TiSnS4 (I-4) | DFT (r2SCAN) | directionally averaged hole effective mass (harmonic mean): 0.954 m0